Computed values

Within PBE, a Se-for-Sb substitution (site 1 of 6) in indium gallium antimonide InGaSb2 (space group C2, #5) (8.33% Se substitution) is found to have a calculated energy gap between occupied and unoccupied states of 0.000 eV.
Sn6Hf2PS15 (space group C2/m, #12) (mid pair) was studied in PBE, where its calculated energy gap between occupied and unoccupied states equals 0.188 eV.
Within PBEsol0, As substituting for Se (site 2 of 2) in Al4TeSe2S (space group P3m1) (1 in 8) is found to have a calculated energy gap between occupied and unoccupied states of 0.000 eV.
Within AM05, a Ba-for-Sr substitution in strontium silicide SrSi2 (space group P4132, #213) (6.25% Ba substitution) is found to have a calculated energy gap between occupied and unoccupied states of 0.000 eV.
Within LDA, a Se-for-Te substitution (site 3 of 5) in Bi2Sb4Te9 (space group P-1, #2) (substituted fraction x = 1/18) is found to have a calculated energy gap between occupied and unoccupied states of 0.057 eV.
Within HSE06@PBE, a Sn-for-Ga substitution in GaNO4 (space group I-4, #82) (substituted fraction x = 1/4) is found to have a calculated energy gap between occupied and unoccupied states of 1.109 eV, a total spin moment per cell of 1 Bohr magnetons and a maximum atom-resolved spin moment of 0.238 Bohr magnetons.
Within LDA, As substituting for Se in BiSbSeTe2 (space group R3m) (1 in 7) is found to have a calculated energy gap between occupied and unoccupied states of 0.000 eV.
A neutral Sn interstitial in SnGe4SeTe4 (space group Cm, #8) (calculated in a cell of 30 atoms) was studied in TPSS, where its calculated energy gap between occupied and unoccupied states equals 0.077 eV.
A Se-for-Te substitution in molybdenum indium telluride Mo3InTe3 (space group P63/m, #176) (16.7% Se substitution) was studied in r2SCAN, where its calculated energy gap between occupied and unoccupied states equals 0.000 eV.
A Bi-for-S substitution in HgCdSSe (space group Pmm2, #25) (substituted fraction x = 1/8) was studied in PBEsol, where its calculated energy gap between occupied and unoccupied states equals 0.000 eV.
Within PBE, SnSi2 (space group P3m1) is found to have a calculated energy gap between occupied and unoccupied states of 0.069 eV.
Within PBE+D3(BJ), a neutral Se-on-Ga antisite defect (site 2 of 3) in Ga3InTeSe3 (space group P3m1, #156) (biaxially strained by +2% in the (0001) plane (ordered-cell indices), supercell of 32 atoms) is found to have a calculated energy gap between occupied and unoccupied states of 0.000 eV.